IGZO in R3m, #160, W_In, ordered model, q = +2, 1 unpaired electron(s), no phonon–free-carrier scattering, direction-averaged
functional: HSE06 (partly with r2SCAN force constants) + T-matrix and Boltzmann transport
remark: the same calculation in r2SCAN missed its lab check on dopants that give free carriers; the defect's scattering is probably a little low; leaves out scattering by the defect's spin or reorientation; the change in the bonds probably reaches beyond the atoms calculated; the real, disordered material conducts heat much less well
κ_ph (T = 300 K, n_def = 1 × 10¹⁷ cm⁻³): 24.6 W/mK
phonon thermal conductivity at 300 K and a defect density of 1 × 10¹⁸ cm⁻³: 24.5 W/mK
phonon contribution to the thermal conductivity at 300 K with 1 × 10¹⁹ defects per cm³: 23.6 W/mK
lattice thermal conductivity κ_L (300 K, 1e20 defects/cm³): 19.1 W/mK
lattice thermal conductivity κ_L (300 K, 1e21 defects/cm³): 11.0 W/mK

wurtzite beryllia, C_Be, q = -2, C relaxed off-site to a vacancy–interstitial-like geometry, no electron–phonon scattering, isotropic average
functional: HSE06 (partly with r2SCAN force constants) + T-matrix and Boltzmann transport
remark: the same calculation in r2SCAN missed its lab check on dopants that give free carriers; the defect's scattering is probably a little low
κ_ph (T = 300 K, n_def = 1 × 10¹⁷ cm⁻³): 381 W/mK
phonon thermal conductivity at 300 K and a defect density of 1 × 10¹⁸ cm⁻³: 372 W/mK
phonon contribution to the thermal conductivity at 300 K with 1 × 10¹⁹ defects per cm³: 301 W/mK
lattice thermal conductivity κ_L (300 K, 1e20 defects/cm³): 128 W/mK
lattice thermal conductivity κ_L (300 K, 1e21 defects/cm³): 37.1 W/mK

4H-carborundum in P6_3mc, #186, Ni_Si, 4H structure, defect on Si_h with net charge -2 and 2 unpaired electrons, carrier scattering not included, mean over crystal directions
functional: PBEsol (partly with r2SCAN force constants) + T-matrix and Boltzmann transport
remark: the same calculation in r2SCAN missed its lab check on dopants that give free carriers; the defect's scattering is probably a little low; leaves out scattering by the defect's spin or reorientation; rough, as it's largely extrapolated to long waves; from a small supercell, whose images affect the defect strongly; the force constants are rough; sensitive to a small gap between the defect's levels
lattice thermal conductivity κ_L (300 K, 1e21 defects/cm³): 15.3 W/mK

elemental silicon, Co_i, 1 × 10^20 defects per cm^3, each with charge +1 and 2 unpaired electrons, no phonon scattering by free carriers
functional: PBEsol (partly with r2SCAN force constants) + T-matrix and Boltzmann transport
remark: the same calculation in r2SCAN missed its lab check on dopants that give free carriers; leaves out scattering by the defect's spin or reorientation; sensitive to a small gap between the defect's levels
lattice thermal conductivity κ_L at 300 K with the defect modeled as a massless force-constant perturbation: 109 W/mK

zinc-blende GaAs in F-43m, W on Ga's site, neutral, 1 unpaired electron, 1e20 defects/cm³
functional: HSE06 (partly with r2SCAN force constants) + T-matrix and Boltzmann transport
remark: the same calculation in r2SCAN missed its lab check; leaves out scattering by the defect's spin or reorientation; from a small supercell, whose images affect the defect strongly; the force constants are rough
κ_L (300 K, boundary MFP 20 nm): 6.01 W/mK
κ_L (300 K, boundary MFP 100 nm): 11.8 W/mK
κ_L (300 K, boundary MFP 1000 nm): 20.0 W/mK

gallium(III) antimonide, Co_Ga, q = -1, 3 unpaired spins, without phonon-carrier scattering
functional: PBEsol (partly with r2SCAN force constants) + T-matrix and Boltzmann transport
remark: the same calculation in r2SCAN missed its lab check on dopants that give free carriers; the defect's scattering is probably a little low; leaves out scattering by the defect's spin or reorientation; the host's gap nearly or wholly closes in this functional
κ_ph (T = 300 K, n_def = 1 × 10¹⁷ cm⁻³): 29.9 W/mK
phonon thermal conductivity at 300 K and a defect density of 1 × 10¹⁸ cm⁻³: 29.9 W/mK
phonon contribution to the thermal conductivity at 300 K with 1 × 10¹⁹ defects per cm³: 29.0 W/mK
lattice thermal conductivity κ_L (300 K, 1e20 defects/cm³): 23.8 W/mK
lattice thermal conductivity κ_L (300 K, 1e21 defects/cm³): 13.0 W/mK

corundum-type gallia, Cl_O, q = +1, defect density 1×10²⁰ cm⁻³, without phonon-carrier scattering, orientational average
functional: PBEsol (partly with r2SCAN force constants) + T-matrix and Boltzmann transport
remark: the same calculation in r2SCAN missed its lab check on dopants that give free carriers; the defect's scattering is probably a little low
κ_lat at 300 K with the defect modeled as a pure force-constant perturbation: 13.9 W/mK

β-trisilicon tetranitride in P6_3/m, #176, Ir_Si, q = +1, defect density 1×10²⁰ cm⁻³, without phonon-carrier scattering, orientational average
functional: PBEsol (partly with r2SCAN force constants) + T-matrix and Boltzmann transport
remark: the same calculation in r2SCAN missed its lab check on dopants that give free carriers; this method makes the pure crystal's conductivity far too high
κ_L (300 K, defect mass perturbation only): 57.5 W/mK

carbon in Fd-3m, #227, Be_C, 1 × 10^20 defects per cm^3, each with charge +1 and 3 unpaired electrons, no phonon scattering by free carriers
functional: PBEsol (partly with r2SCAN force constants) + T-matrix and Boltzmann transport
remark: the same calculation in r2SCAN missed its lab check on dopants that give free carriers; leaves out scattering by the defect's spin or reorientation; from a small supercell, whose images affect the defect strongly
κ_L (300 K, boundary MFP 20 nm): 65.0 W/mK
κ_L (300 K, boundary MFP 100 nm): 185 W/mK
κ_L (300 K, boundary MFP 1000 nm): 439 W/mK

ZnTe in F-43m, Si on Te's site, charge -2, no free-carrier scattering
functional: r2SCAN + T-matrix and Boltzmann transport
remark: this method missed its lab check on dopants that give free carriers; the defect's scattering is probably a little low; the change in the bonds probably reaches beyond the atoms calculated
κ_ph (T = 300 K, n_def = 1 × 10¹⁷ cm⁻³): 18.1 W/mK
phonon thermal conductivity at 300 K and a defect density of 1 × 10¹⁸ cm⁻³: 18.0 W/mK
phonon contribution to the thermal conductivity at 300 K with 1 × 10¹⁹ defects per cm³: 17.4 W/mK
lattice thermal conductivity κ_L (300 K, 1e20 defects/cm³): 13.9 W/mK
lattice thermal conductivity κ_L (300 K, 1e21 defects/cm³): 6.59 W/mK

zinc-blende InAs in F-43m, La on In's site, neutral, 1e20 defects/cm³
functional: HSE06 (partly with r2SCAN force constants) + T-matrix and Boltzmann transport
remark: the same calculation in r2SCAN missed its lab check; from a small supercell, whose images affect the defect strongly
κ_L (300 K, defect mass perturbation only): 26.1 W/mK
κ_lat at 300 K with the defect modeled as a pure force-constant perturbation: 11.5 W/mK

boron nitride in F-43m, #216, Fe_B, 1 × 10^20 defects per cm^3, each with charge -2 and 3 unpaired electrons, no phonon scattering by free carriers
functional: r2SCAN + T-matrix and Boltzmann transport
remark: this method missed its lab check on dopants that give free carriers; leaves out scattering by the defect's spin or reorientation
κ_L (300 K, defect mass perturbation only): 379 W/mK

bixbyite indium sesquioxide, Ba_In, In(S6) site, q = -1, without phonon-carrier scattering, n_def = 1e20 cm⁻³
functional: HSE06 (partly with r2SCAN force constants) + T-matrix and Boltzmann transport
remark: the same calculation in r2SCAN missed its lab check on dopants that give free carriers; the defect's scattering is probably a little low; rough, as an atom is too loosely held to be harmonic
κ_lat at 300 K with the defect modeled as a pure force-constant perturbation: 10.0 W/mK

aluminium nitride, Ta_Al, q = +1, S = 1/2, n_def = 1 × 10²⁰ cm⁻³, no scattering by free electrons or holes
functional: PBEsol (partly with r2SCAN force constants) + T-matrix and Boltzmann transport
remark: the same calculation in r2SCAN missed its lab check on dopants that give free carriers; the defect's scattering is probably a little low; leaves out scattering by the defect's spin or reorientation; from a small supercell, whose images affect the defect strongly; the force constants are rough; sensitive to a small gap between the defect's levels
phonon thermal conductivity normal to the c-axis at 300 K: 92.6 W/mK
κ_L ∥ c at 300 K: 98.5 W/mK